First-principles data

K₂RbP in Fm3̄m, cubic, (110) slab, 8.4-Å-thick slab by r2SCAN+SOC → surface energy 0.35 J/m^2
W₆Ta in I4/mmm, tetragonal, (101) slab, 9.4-Å-thick slab by optB86b-vdW (remark: doubtful: it includes the strain energy of another functional's geometry) → surface energy 4.27 J/m^2
In₅Te₂SeS₂ in R3̄m, rhombohedral, (112̄0) slab, 8.3-Å-thick slab by r2SCAN+SOC (remark: doubtful: it includes the strain energy of another functional's geometry) → surface energy 0.21 J/m^2
RuY₂Ca in P4/mmm, tetragonal, (110) slab, 4.8-Å-thick slab by rev-vdW-DF2 (remark: doubtful: it includes the strain energy of another functional's geometry) → surface energy 0.95 J/m^2